First-principles data

Q: What does WC give for B2Nb2Ta (P4/mbm) (+3% biaxial strain in the (001) plane)?
A: The N(E) within ~0.2 eV of E_F is 0.325 states/eV per atom.

Q: What does DFT (PBEsol) give for Hg5STe4 (I4/mmm)?
A: The N(E) within ~0.2 eV of E_F is 0.597 states/eV per atom.

Q: What does DFT (PBE) give for C4Ta2TiV (C2/m) (+1.2% uniaxial strain along [010])?
A: The mean atomic volume is 10 Å3/atom.

Task: estimate the DFT (PBE) result for AuHgPd2 (Fm-3m).
Answer: N(E) within ~0.2 eV of E_F 0.289 states/eV per atom and average v_F 8.143 10⁵ m/s

Task: estimate the DFT (PBEsol) result for ε-FeSi (P213) (-3% uniaxial strain along [111]).
Answer: strain energy E_s 12.88 meV per atom and applied uniaxial stress (σ > 0 for tension) -12.95 GPa

Task: estimate the SevenNet-0 (machine-learned potential) result for As6Ga2In5P (R3m) (-1.5% biaxial strain in the (0001) plane).
Answer: mean atomic volume 27 Å3/atom

Task: estimate the HSE06@PBE result for wurtzite AlN (+2% uniaxial strain along [11-20], other dimensions held).
Answer: calculated lowest direct band-gap energy E_dir 5.147 eV
When unstrained AlN (P63mc) is measured, the band gap is 6.1 eV (direct).

Task: estimate the HSE06@PBE result for a sheet of Bi3Sb3SeS2Te6 (remark: doubtful).
Answer: CBM depth below vacuum 3.8 eV